Calculated properties

CoCd3O4 (space group Pm-3m) was studied in DFT-PBEsol (remark: not the ground state; doubtful: the cell and its end members may not have kept one structure), where its energy of mixing from CdO and CoO in the Fm-3m structure equals 132.0 meV/atom.